When Li on Ga's site next to N on O's site in beta-Ga2O3 (C2/m) (charge +1, spin 1, on the Ga site with 4 O at a mean 1.84 Å and the O site with 3 Ga at a mean 1.91 Å, about C1 symmetry) is calculated with r²SCAN on HSE06 geometries, the total spin population on the Ga atoms is 0.07 electrons, the total spin population on the Li atoms is 0.01 electrons, the total spin population on the N atoms is 1.38 electrons and the total spin population on the O atoms is 0.54 electrons. We ran DD-PBE0 on HSE06 geometries on an In substitutional on Ga paired with a Zn substitutional on Ga (InGa–ZnGa) in gallium mononitride (GaN) (0 charge state, S = 1/2, symmetry close to Cs) and found that its total spin population on the Ga atoms is -0.03 electrons, its total spin population on the In atoms is 0.00 electrons, its total spin population on the N atoms is 0.99 electrons and its total spin population on the Zn atoms is 0.04 electrons.